DFT results

formula & case & functional & remark & result \\
\hline
amorphous MgSiO3 & one H2O molecule & rev-vdW-DF2 on r²SCAN+rVV10 geometries & not checked against measurements; a learned potential made the glass; for the intact gas, which may also react with the glass & E(host + gas) − E(host) − E(free gas) at the most stable site (median of 5 cells) -1.20 eV \\
non-crystalline Sc2O3 & one Kr atom & r²SCAN+rVV10 & not checked against measurements; a learned potential made the glass & E(host + gas) − E(host) − E(free gas) at the most stable site (median of 5 cells) 2.66 eV; median of the minimum-energy-site solution energies of 5 cells (ZPVE included, free gas as reference, negative means bound) 2.69 eV \\